Computed values

Within r2SCAN+rVV10, strontium hafnate (SrHfO3) (Cmcm) (remark: doubtful: it includes the strain energy of another functional's geometry) is found to have an energy difference ΔE with respect to the Pnma phase of 3.69 meV atom⁻¹.